Simulation summary

Task: estimate the r²SCAN+rVV10 result for Al-substituted perovskite SrHfO3 (1 Al_Hf + 1 H_i per 8 f.u.) (most stable arrangement identified, P1 cell fully relaxed at 0 GPa) (remark: not checked against measurements).
Answer: mean bond length of Sr 2.699 Å, shortest bond of Sr 2.509 Å, effective coordination number of Sr 8.8, largest displacement of Sr from its ideal site 0.37 Å, mean bond length of Hf 2.072 Å and shortest bond of Hf 2.014 Å

Q: What does r²SCAN+rVV10 give for Hf-alloyed SrTiO3 perovskite with 7 Hf on the Ti sublattice per 8 formula units (single stress-free SQS cell, P-1) (remark: not checked against measurements)?
A: The mean bond length of Sr is 2.700 Å, the shortest bond of Sr is 2.498 Å, the effective coordination number of Sr is 8.6, the largest displacement of Sr from its ideal site is 0.17 Å, the mean bond length of Hf is 2.073 Å and the shortest bond of Hf is 2.058 Å.

Task: estimate the r²SCAN+rVV10 result for SrHfO3 with the perovskite structure ((001) film, +3% biaxial epitaxial strain, Pnma) (remark: not checked against measurements).
Answer: mean bond length of Sr 2.750 Å, shortest bond of Sr 2.558 Å, effective coordination number of Sr 8.5, largest displacement of Sr from its ideal site 0.12 Å, mean bond length of Hf 2.099 Å and shortest bond of Hf 2.054 Å

Task: estimate the r²SCAN+rVV10 result for Zr-alloyed SrTiO3 perovskite with 1 Zr on the Ti sublattice per 4 formula units (P1 film, (111) orientation, epitaxially clamped to SrRuO3) (remark: not checked against measurements; for one orientation of the dopants).
Answer: mean bond length of Sr 2.717 Å, shortest bond of Sr 2.521 Å, effective coordination number of Sr 10.5, largest displacement of Sr from its ideal site 0.11 Å, mean bond length of Zr 2.061 Å and shortest bond of Zr 2.050 Å